Simulation summary

DFT (r2SCAN) run on Mn2V5Zn3 (Pmm2, No. 25) finished: formation energy per atom = -0.1 eV atom⁻¹
DFT (r2SCAN) run on ScSi (scandium monosilicide) (Amm2, No. 38) finished: formation energy per atom = -0.7 eV atom⁻¹
r2SCAN+rVV10 run on Ir2O7W (P-1, No. 2) (remark: the magnetic order is undecided) finished: largest atomic magnetic moment = 0.25 μ_B, spontaneous magnetization = 0.09 T, Fermi-level spin polarization magnitude = 30 %, ferromagnetic stabilization energy relative to the lowest competing magnetic order = 0.0 meV per magnetic atom
DFT (r2SCAN) run on Ba3SrMg2Ir2O12 (Pn-3m) (remark: the magnetic order is undecided) finished: magnetic moment per atom = 0.0 μB/atom
DFT (r2SCAN) run on ordered Sn0.25Ge0.5Si0.25 (P-4m2, No. 115) finished: magnetic moment per atom = 0.0 μB/atom
r2SCAN+DMFT at 600 K with a fixed double counting, paramagnetic run on Cr5FeH10Mn4 (P4/m, No. 83), double counting: fixed, bands: r2scan, kelvin: 600 finished: E_g (DMFT, paramagnetic) = 0.0 eV, largest long-lived local moment along one axis in paramagnetic DMFT = 0.83 μ_B, largest single-axis instantaneous local moment from dynamical mean-field theory = 2.20 μ_B
r2SCAN+DMFT at 600 K run on NaMg6NiO8 (I4/mmm), double counting: following, bands: r2scan, kelvin: 600 finished: proportion of states on the magnetic ions at the poorer edge of the DMFT band gap, defined as 0 if the gap is absent or set by a broad band = 50 %
r2SCAN+rVV10 run on BiNbSbSe6 (P3m1, No. 156) (remark: the magnetic order is undecided) finished: magnetic moment per atom = 0.0 μB/atom